Relaxed structures from a DFT study of Fe on Ga's site next to interstitial Li in GaN (P63mc)

They can include metastable forms, forms that only their symmetry keeps from distorting, and reference structures, such as a clean host or a free molecule. Many lattices were held, and may come from another functional. Learned potentials proposed many of the starting structures, and made any amorphous part.

A supercell with the defect (1 Fe, 77 Ga, 1 Li and 78 N atoms, net moment 4 μB), relaxed in HSE06:
157
Lattice="11.1438 -2.7574 5.1846 -1.592 -8.2721 10.3692 6.3679 -5.5148 -10.3692" pbc="T T T"
N 7.96 -6.429 -8.42
Ga 6.368 -7.345 -7.783
N 9.543 -7.35 -5.828
N 12.709 -7.355 -5.825
N 6.364 -7.349 -5.825
N 4.764 -4.604 -5.797
Ga 6.371 -9.185 -5.196
Ga 4.77 -6.438 -5.178
Ga 7.956 -6.436 -5.179
Ga 11.133 -6.435 -5.185
N 6.372 -9.192 -3.237
N 9.576 -9.177 -3.245
N 12.738 -9.191 -3.234
N 15.918 -9.19 -3.232
N 4.772 -6.443 -3.224
N 7.959 -6.436 -3.225
N 11.142 -6.433 -3.231
N 3.181 -3.687 -3.226
N 6.366 -3.679 -3.23
Ga 4.71 -10.05 -2.644
Ga 8.007 -10.084 -2.648
Ga 11.157 -10.112 -2.595
Ga 14.331 -10.107 -2.598
Ga 6.368 -7.351 -2.586
Ga 12.736 -7.352 -2.595
Ga 15.916 -7.355 -2.567
Ga 9.554 -7.342 -2.591
Ga 4.777 -4.599 -2.593
Ga 7.959 -4.593 -2.595
Li 6.273 -11.085 -1.237
N 6.439 -12.881 -0.681
N 7.915 -10.137 -0.652
N 4.801 -10.041 -0.681
N 11.131 -10.112 -0.64
N 14.319 -10.104 -0.644
N 9.542 -7.364 -0.638
N 12.73 -7.354 -0.64
N 3.175 -7.343 -0.636
N 6.375 -7.31 -0.634
N 4.776 -4.589 -0.638
N 7.966 -4.587 -0.642
N 11.14 -4.606 -0.646
N 3.188 -1.845 -0.636
Ga 8.022 -12.012 0.049
Ga 11.162 -11.95 0.003
Ga 14.32 -11.941 -0.024
Ga 3.204 -9.199 -0.01
Ga 9.529 -9.205 -0.006
Ga 12.726 -9.189 -0.002
Ga 6.346 -9.106 0.049
Ga 4.765 -6.42 0
Ga 7.968 -6.414 0.005
Ga 11.138 -6.443 -0.002
Ga 14.322 -6.439 0.005
Ga 3.181 -3.676 0
Ga 6.372 -3.678 -0.002
Ga 1.592 -0.898 -0.011
Fe 4.634 -12.029 0.123
N 14.286 -11.923 1.927
N 3.19 -9.191 1.95
N 9.539 -9.198 1.946
N 9.556 -3.681 1.941
N 9.553 -14.707 1.953
N 7.968 -11.956 1.978
N 11.138 -11.947 1.956
N 6.367 -9.178 1.978
N 12.723 -9.187 1.952
N 1.59 -6.433 1.957
N 4.775 -6.432 1.955
N 7.96 -6.431 1.957
N 11.135 -6.445 1.952
N 3.184 -3.676 1.955
N 6.37 -3.677 1.952
N 4.78 -11.945 2.088
Ga 6.366 -12.87 2.618
Ga 9.56 -12.875 2.609
Ga 12.722 -12.871 2.594
Ga 4.773 -10.108 2.618
Ga 7.954 -10.113 2.602
Ga 11.135 -10.11 2.592
Ga 14.313 -10.095 2.598
Ga 3.184 -7.355 2.588
Ga 9.545 -7.359 2.592
Ga 12.728 -7.353 2.595
Ga 6.367 -7.338 2.608
Ga 1.592 -4.593 2.588
Ga 4.777 -4.593 2.589
Ga 7.963 -4.592 2.595
Ga 11.131 -4.611 2.591
Ga 3.18 -1.834 2.586
Ga 6.37 -1.839 2.593
N 14.224 -15.684 4.501
N 12.74 -12.868 4.545
N 1.599 -10.118 4.54
N 11.14 -10.11 4.546
N 3.183 -7.355 4.544
N 9.552 -7.356 4.547
N 12.732 -7.351 4.549
N 1.594 -4.594 4.545
N 4.776 -4.599 4.542
N 7.947 -4.617 4.546
N 11.144 -4.593 4.543
N 6.378 -12.872 4.573
N 9.557 -12.867 4.557
N 4.774 -10.101 4.573
N 7.959 -10.11 4.553
N 6.364 -7.356 4.557
Ga 12.718 -14.716 5.178
Ga 4.774 -11.951 5.178
Ga 7.964 -11.948 5.195
Ga 11.152 -11.948 5.187
Ga 3.18 -9.191 5.191
Ga 6.367 -9.192 5.194
Ga 9.551 -9.192 5.188
Ga 12.73 -9.189 5.186
Ga 1.595 -6.435 5.173
Ga 4.773 -6.435 5.183
Ga 7.958 -6.442 5.188
Ga 11.143 -6.429 5.184
Ga 3.192 -3.671 5.164
Ga 6.368 -3.678 5.178
Ga 9.536 -3.685 5.177
N 12.734 -14.71 7.138
N 7.963 -11.945 7.146
N 11.148 -11.948 7.141
N 3.178 -9.192 7.145
N 6.37 -9.193 7.146
N 9.554 -9.19 7.142
N 1.593 -6.431 7.132
N 4.774 -6.434 7.137
N 7.961 -6.435 7.142
N 11.143 -6.431 7.14
Ga 0.018 -7.442 7.725
Ga 9.554 -12.868 7.772
Ga 12.745 -12.872 7.768
Ga 1.599 -10.129 7.784
Ga 4.776 -10.114 7.774
Ga 7.964 -10.108 7.783
Ga 11.145 -10.111 7.778
Ga 3.186 -7.355 7.78
Ga 6.367 -7.354 7.772
Ga 9.554 -7.352 7.777
N 4.783 -10.116 9.727
N 7.969 -10.105 9.737
N 11.145 -10.116 9.736
N 3.224 -7.368 9.732
N 6.372 -7.354 9.722
N 9.553 -7.35 9.735
Ga 11.145 -11.969 10.343
Ga 7.965 -11.946 10.364
Ga 3.193 -9.208 10.368
Ga 6.37 -9.191 10.364
Ga 9.558 -9.188 10.378
N 11.144 -12.001 12.295
N 6.365 -9.186 12.311
N 9.571 -9.18 12.343
Ga 7.954 -10.113 12.96
